{"compound": "Cs2TiClBr5", "space_group": "I4mm", "method": "PET-OMat-S+D3(BJ) (machine-learned potential)", "lowest optical phonon at the zone centre (negative if imaginary) [cm⁻¹]": 36.63}
{"compound": "GaRh3", "space_group": "Pm-3m", "method": "DFT (PBEsol)", "lowest optical phonon at the zone centre (negative if imaginary) [cm⁻¹]": 143.8}